Calculated properties

With GGA-PBEsol, we obtain for neutral antisite Hg on the Sn sublattice in HgSnS (mercury tin sulfide) in P-1 (supercell size: 36 atoms, reference: pure elements) a defect formation energy of 0.59 eV.

Calculations on the neutral Na self-interstitial in Na2ZrF6 (sodium zirconium fluoride) in P-31m (supercell size: 27 atoms, reference: pure elements) with r2SCAN meta-GGA yield a defect formation energy of 0.99 eV.